Calculated properties

Formula  Symmetry  System  Functional  Remark  Result
3-layer stack of GaSe in AbbA CaaC AbbA stacking  -  atomic planes listed from the bottom, A/B/C for anions and a/b/c for cations  rev-vdW-DF2  not checked against measurements  lattice constant (fixed at the lone layer's) 3.783 Å; interlayer binding energy (per interface) 15.62 meV/Å²; electrostatic potential step (vacuum above minus below) 0.0 mV; out-of-plane 2D polarization (positive upward) 0.000 pC/m
amorphous In-Ga-Zn oxide (In:Ga:Zn = 1:1:2)  -  In atom (with a share of the trapped electrons; neighbours O at 2.08, 2.31, 2.38 and 2.38 Å; nearest metal Zn at 2.53 Å; 2.63 Å from the defect) at an O vacancy (charge 0; the missing O was bonded to 2 In and 2 Zn; nearest metals Zn at 1.7 Å, In at 2.2 Å, In at 2.6 Å, Zn at 3.0 Å and Ga at 3.1 Å)  LAK on r2SCAN geometries  such values missed their lab check, which had only other elements; a learned potential made the glass  quadrupole coupling C_Q of ¹¹⁵In -438 MHz; field-gradient asymmetry η 0.24
Mo(110)-(2×1)-O (θ = 1/2, 3-fold hollow sites)  -  Cl atom (in Cl4Ta; bonded to Ta, and to 2 Mo of the surface) of reacted TaCl5 (split into Cl4Ta (on Mo and O) and Cl (on Mo)), at a coverage of 0.89/nm²  RPBE ΔSCF on r2SCAN+rVV10 geometries  its lab check passed, but had no case like this; other products may be lower  core-level Cl 2p3/2 binding energy (from the Fermi level, calibrated to one measured line) 198.99 eV
surface decomposition of Ta(C2H5)Cl4* to Ta(C2H4)Cl4* + H* on the Al termination of Al3Ta(110)  -  -  harmonic transition-state theory on optB88-vdW//rev-vdW-DF2  the same calculation in rev-vdW-DF2 missed its lab check on barriers; the barrier may be too low, as DFT didn't follow the whole path  log10 of the forward rate constant in s⁻¹ (200 °C) 6.7; log10 of the forward rate constant in s⁻¹ (300 °C) 7.7; log10 of the forward rate constant in s⁻¹ (400 °C) 8.5; log10 of the backward rate constant in s⁻¹ (300 °C, per site at unit coverages) 10.2
Ta3N5  Cmcm, #63  W(i) center  DD-RSH-CAM  a lower state may be missing; spin-orbit coupling matters here, and is left out; less sure for a partly filled d or f shell; this method missed its lab check  transition level above valence band (+4/+2) 1.56 eV; transition level below conduction band (+4/+2) 0.74 eV
TiAl  P4/mmm, #123  glide on (111) with slip vector 1/6[11-2], 3% out-of-plane compression, with work against the resulting constant stress counted in the energy  r²SCAN  not checked against measurements; a lower, probably false magnetic state was set aside  unstable stacking fault energy (relaxed only along the normal) 428 mJ/m²; fraction of the slip at the energy's maximum (relaxed only along the normal) 0.6; fault energy after the whole slip (relaxed only along the normal) 192 mJ/m²
amorphous SiO2 with 4.1 OH per nm²  -  H2O adsorbed on a full inhibitor layer of methanesulfonic acid (bound by MeSO3H + OH* → CH3SO3* + H2O; 3.4 per nm²), 1.45 nm² cell  r2SCAN+rVV10  this method missed its lab check on layers' densities and losses; one patch of a glass that a learned potential made; the slab has a lower form  molecular adsorption energy (negative if bound) -0.60 eV
gas-phase DI process e⁻ + CF2CFCF2 → 2e⁻ + C2F3⁺ + CF2  -  parent molecule: pentafluoroallyl radical  CCSD(T)//ωB97X-D3(BJ)  not checked against measurements; a ground state's spin is unsure  thermochemical threshold energy at 0 K 13.26 eV
cleavage of the Si-O bond in the hydrogen silsesquioxane model cluster SiH2(OSiH3)-OSiH3 by aqueous H3PO4  -  with 3 extra explicit water molecules and 1 M etchant, via an associative route  ωB97M-V/C-PCM//B3LYP-D4  this method missed its lab check; in ωB97M-V/SMD it lies below a neighboring minimum, so is no barrier from that side  Gibbs energy of the third transition state relative to the separated reactants (Si-O breaks, 25 °C) 49.7 kJ/mol
Si2H6(ads) → 2 SiH3(ads) on Ru(0001) with 11.8 preadsorbed Si atoms per nm²  -  slab cell with a surface area of 1.02 nm²  rev-vdW-DF2  the layer has a lower arrangement that the search missed; a lower path, on which other bonds change too, may exist  Si-Si distance in the transition state (breaking bond) 2.48 Å; magnitude of the transition state's imaginary frequency (rigid slab) 194 cm-1; net Bader charge on the adsorbate in the transition state 0.01 e; zero-point correction to the forward barrier -0.03 eV
clean gold (111) surface  -  ordered monolayer of the phosphonic acid C8H19O3P (R-PO(OH)2 → RPO3* + H2, R = octyl)  BEEF-vdW on rev-vdW-DF2 geometries  this kind of calculation missed its lab check; without the herringbone reconstruction  packing density with the lowest energy per molecule (out of 3.43, 3.92 and 4.58) 3.43 molecules/nm²
CH2CHCCH2 adsorbed on Ir(211)  -  -  optB88-vdW//rev-vdW-DF2  the same calculation in rev-vdW-DF2 missed its lab check  formation energy (against CH4(g) and H2(g)) 2.44 eV
O vacancy with added N near the interface of monoclinic HfO2(001) on amorphous SiO2  -  within monoclinic HfO2, 0.2 Å away from interface no. 1  HSE  one site in one model  net spin moment (charge state -1) 0.00 μB; length of the N atom's shortest bond, to Si (charge state -1) 1.67 Å; intrinsic atomic orbital (IAO) charge of the N atom (charge state -1) -1.03 e
the (011) surface of antipolar orthorhombic (Pbca) Hf0.5Zr0.5O2  -  long axis a, with water at a chemical potential of -1.5 eV from a free molecule's energy at 0 K, lowest termination found  r2SCAN+rVV10  not checked against measurements  surface energy 2.06 J/m²; water coverage 0 H2O per nm²
gas-phase dissociative electron attachment e⁻ + BMeBr2 → BBr2⁻ + CH3  -  -  CCSD(T)//ωB97X-D3(BJ)  not checked against measurements  thermochemical threshold energy at 0 K 2.72 eV
acid-assisted hydrolytic rupture of the Si–Cl bond in SiH(SiH3)2–Cl (a cluster mimicking halogen-etched silicon) by the H3O⁺ ion in aqueous media  -  microsolvated by 3 additional H2O, c(etchant) = 1 mol/L, direct path without an adduct  PBE0-D3(BJ)/SMD//B3LYP-D4  this method missed its lab check; the change with temperature is unreliable; probably too high, as the hydronium must stay beside the bond  log10 of the Eyring rate per bond in s⁻¹ (80 °C, 1 mol/L of etchant) -4.7; log10 of the Eyring rate per bond in s⁻¹ (160 °C, 1 mol/L of etchant) -3.3
Ti(C6H6)2/TiSi2(021) adsorption system (C49 phase, Si outermost layer, axes ordered a < c < b)  -  -  rev-vdW-DF2  this method missed its lab check  adsorption energy (negative if bound) -0.89 eV; formation energy (against Ti(s), CH4(g) and H2(g)) 11.72 eV
polar orthorhombic (Pca21) Hf0.5Zr0.5O2 with Y on 6.25% of the cation sites and compensating vacancies on 1.56% of the O sites  -  clamped to the polar phase's (001) plane at -2% biaxial strain, in its own lowest orientation, one quasi-random Hf15Zr15Y2O63 cell  DFT-LDA  not checked against measurements  computed band gap (counting any defect levels) 3.4 eV
dissociative ionization of gas-phase MoOS2 by electron impact to give MoOS⁺ + S + 2e⁻  -  -  B2GP-PLYP-D3(BJ)//ωB97X-D3(BJ)  not checked against measurements  thermochemical threshold energy at 0 K 12.65 eV
β-Si3N4  -  Se(N) center, N 2c site on the threefold axis, +1 charge state, free-carrier scattering neglected, defect concentration 1 × 10²⁰ cm⁻³, directionally averaged  PBEsol (partly with r2SCAN force constants) + T-matrix and Boltzmann transport  the same calculation in r2SCAN missed its lab check on dopants that give free carriers; the defect's scattering is probably a little low; this method makes the pure crystal's conductivity far too high  added thermal resistivity at 300 K 7.8 m K/kW
otherwise H-covered Si(001) with a (2×1) reconstruction  -  reaction Si3H8(g) → Si2H5* + SiH3* (dissociative adsorption; Si2H5 goes to the Si atom and SiH3 to the Ge atom) at neighbouring atoms of two dimers in one row (bare Si and bare Ge), in-plane supercell area 2.36 nm²  transition-state theory on HSE06-D3(BJ)//r2SCAN+rVV10  r2SCAN+rVV10 missed its lab check on barriers; a lower path may exist  log10 of the rate constant of crossing the barrier in s⁻¹ (from the adsorbed state, 800 °C) 10.3; log10 of the rate constant of crossing the barrier in s⁻¹ (from the adsorbed state, 1000 °C) 10.5
pristine Pt(111)  -  reaction SiMe3(NMe2) → SiMe3* + NMe2* (SiMe3(NMe2) = (dimethylamino)trimethylsilane), cell footprint 1.07 nm², gas pressure set to 10 Pa  transition-state theory on optB88-vdW//r2SCAN+rVV10  r2SCAN+rVV10 missed its lab check on sticking probabilities; its electronic state is in doubt; the product can fall back, so it assumes a further step that takes 1 s; with estimated vibrations  log10 of the net rate per site in s⁻¹, ignoring competing reactions (150 °C) 0.2; log10 of the net rate per site in s⁻¹, ignoring competing reactions (250 °C) -1.2; log10 of the net rate per site in s⁻¹, ignoring competing reactions (350 °C) -3.6; log10 of the net rate per site in s⁻¹, ignoring competing reactions (450 °C) -5.2
free pair of neutral lithium and argon atoms  -  zero of energy at infinitely separated atoms, lowest electronic state obtained  scalar-relativistic MP2  not checked against measurements  interaction energy (0.6 Å apart) 111.1 eV; interaction energy (0.7 Å apart) 74.32 eV; interaction energy (0.8 Å apart) 52.47 eV; interaction energy (0.9 Å apart) 37.30 eV; interaction energy (1 Å apart) 26.03 eV; interaction energy (1.1 Å apart) 17.81 eV
gaseous MgEtCl⁻  -  doublet, anion of: chloro(ethyl)magnesium  ωB97X-D3(BJ)  -  Hirshfeld charge on the Mg atom 0.00 e; Hirshfeld charge on the ethyl ligand -0.49 e; Hirshfeld charge on the Cl atom -0.51 e; Hirshfeld spin population on the Mg atom 0.83; Hirshfeld spin population on the ethyl ligand 0.13; Hirshfeld spin population on the Cl atom 0.04